Calculated properties

## K4Na2PAs in P-6m2, #187, fixed K4Na2PSb cell
DFT-HSE06 results
average nearest-neighbor distance ⟨dNN⟩: 3.313 angstrom
average distance from the As site to its 3 nearest neighbors: 3.138 angstrom

## CaCu2SiTe4 in I-42m, #121
DFT-r2SCAN results
ρ_calc: 4.959 g cm⁻³
average nearest-neighbor distance ⟨dNN⟩: 2.620 angstrom
a-axis lattice constant: 6.531 angstrom
cell length c: 11.08 angstrom
average distance from the Te site to its 3 nearest neighbors: 2.593 angstrom

## BaNi3 in R-3m, #166, uniaxial strain ∥ [0001]: -1%
r²SCAN+rVV10 results
calculated band-gap energy: 0.00 eV

## Ti3SeO5 in P31m, #157
LDA+U results
calculated min. direct gap: 2.112 eV